Within HSE03, Ga2AuCu5 [I4/mmm, #139] (remark: doubtful: the cell and its end members may not have kept one structure) is found to have a formation energy referenced to the Pm-3m phases of Cu3Ga and Au3Ga of -8.092 meV per atom.